Simulation summary

| compound | symmetry | system | functional | result |
|---|---|---|---|---|
| wurtzite AlN | P6_3mc | vacant N site adjacent to a Sc dopant on an Al site, charge +2, spin 1/2, about Cs symmetry, nucleus: N with 4 Al at 1.82 to 1.91 Å, 4.71 Å from the atom with the most spin, mean of 2 alike | DD-PBE0 on HSE06 geometries | a_iso(¹⁴N) 3.84 MHz; ¹⁴N dipolar HFCC A_dip (A∥ = A_iso + 2A_dip) 1.31 MHz; ¹⁴N quadrupole coupling constant e²qQ/h 0.29 MHz; net spin within the atom's Voronoi cell 0.025 electrons |
| wurtzite GaN | P6_3mc | Cd dopant on a Ga site adjacent to a Cd dopant on a Ga site, charge -1, spin 1/2, about Cs symmetry, nucleus: N with 2 Ga at 1.89 Å and 2 Cd at 2.19 Å, with the most spin | DD-PBE0 on HSE06 geometries | a_iso(¹⁴N) 19.0 MHz; ¹⁴N dipolar HFCC A_dip (A∥ = A_iso + 2A_dip) 27.0 MHz; ¹⁴N quadrupole coupling constant e²qQ/h 3.87 MHz; net spin within the atom's Voronoi cell 0.562 electrons |
| h-BN | - | Si dopant on a B site adjacent to a Si dopant on a B site, at the measured lattice, charge +1, spin 1/2, about C1 symmetry, nucleus: N with 1 B at 1.43 Å and 2 Si at 1.65 to 1.71 Å, 1.71 Å from the atom with the most spin | HSE06 | a_iso(¹⁴N) 20.2 MHz; ¹⁴N dipolar HFCC A_dip (A∥ = A_iso + 2A_dip) 4.03 MHz; ¹⁴N quadrupole coupling constant e²qQ/h -1.82 MHz; quadrupolar asymmetry parameter η_Q 0.22; net spin within the atom's Voronoi cell 0.077 electrons; s-projected spin magnetization within the atom's PAW sphere 0.007 electrons |